CaMnBr5Cl [P1] by DFT (LDA) (remark: doubtful: it includes the strain energy of another functional's geometry) → energy of mixing from CaMnCl6 and CaMnBr6 in the C2 structure -4.671 meV/atom